trigonal Ga6N3AsP2 (P31m)
functional: LDA
D(E) averaged from about 0.4 eV below to about 0.4 eV above EF: 0.095 states/eV per atom